First-principles data

r2SCAN run on Ta4VC5 (space group No. 139), N(C) (next to 6 Ta), 1 of 25 replaced (remark: doubtful: the cells may differ in a second way, such as a distortion that only some of them made, so their differences needn't come from the stated change) finished: density of states within about 0.4 eV of the Fermi level = 0.391 states/eV per atom
PET-OMat-S (machine-learned potential) run on MgCdZn2Te4 (space group No. 38), Hg(Zn), 1 of 8 replaced finished: substitution energy = 0.64 eV
PBEsol run on B5N4As (space group No. 119) finished: density of states within about 0.4 eV of the Fermi level = 0.063 states/eV per atom
r2SCAN run on La5In2As (space group No. 140), V(La) (q = 0) (14-fold site), 32-atom cell, μi = μi(pure element) finished: formation energy = 1.44 eV
r2SCAN run on Sc4Rh3Cu (space group P4/mmm) finished: lattice constant a = 3.182 Å, lattice constant c = 13.19 Å, density = 6.867 g/cm³, mean distance to the nearest neighbour = 2.781 Å, shortest distance between two atoms = 2.773 Å
N12 run on Sr2Pd3AuGa4 (space group No. 115), Li(Ga) (site 1 of 3), 1 of 16 replaced (remark: doubtful: it includes the strain energy of another functional's geometry) finished: substitution energy = 0.59 eV
PET-OMat-S (machine-learned potential) run on LaHg2Tl (space group No. 225), La(Hg) (q = 0), 32-atom cell, μi = μi(pure element) finished: formation energy = 0.96 eV
r2SCAN+rVV10 run on CdI2-type NiO2, As(O), 1 of 18 replaced (remark: doubtful: a missing or small moment may come from starting with too little spin, or none) finished: calculated widest gap near the Fermi level = 0.410 eV, calculated gap between filled and empty levels = 0.000 eV
SOGGA run on BaMg2Zn2Ge2 (space group R-3m), Si substituting for Ge, 1 in 8 (remark: doubtful) finished: density of states within about 0.4 eV of the Fermi level = 0.254 states/eV per atom
r2SCAN+D3(BJ) run on Sr2Zn4AlGe3 (space group No. 115), B(i) (q = 0), 30-atom cell, μi = μi(pure element) finished: formation energy = 2.13 eV
r2SCAN run on Ag4Cu3 (space group No. 166), V(Ag) (q = 0) (next to 12 Ag), cell size N_atoms = 28 finished: mean outward shift of the defect site's first shell of neighbours = -0.020 Å, largest shift of a host atom = 0.048 Å
r2SCAN run on Ni, (311) facet, 11.5-Å-thick slab finished: work function = 4.53 eV; vs experiment: Ni (Fm-3m): work function 5.15 eV (clean metal electrode)
HSE06 run on FeIr2Rh (space group No. 139) finished: magnetic moment = 0.97 μB per atom
r2SCAN run on In2Ga2PSb3 (space group No. 38), Si(Ga) (next to 4 Sb), 1 of 8 replaced finished: substitution energy = 1.07 eV
GAM run on SnSi4C2Ge3 (space group Imm2) (remark: doubtful) finished: density of states within about 0.2 eV of the Fermi level = 0.120 states/eV per atom
r2SCAN run on Sr3ZnIn (space group No. 63), (010) facet, 10.8-Å-thick slab finished: work function = 2.57 eV